DFT results

| crystal | space group | case | functional | remark | result |
|---|---|---|---|---|---|
| MgMnCl$_{6}$ | #149 | - | TASK | doubtful | hole mass (harmonic mean over directions) 3.540 m_e |
| rhombohedral Al$_{4}$C$_{3}$ | #166 | +1.12% [0001]/[11-20] shear strain | SOGGA | - | hole mass (harmonic mean over directions) 0.730 m_e; energy relative to the unstrained cell 0.464 meV/atom; shear stress 1.159 GPa |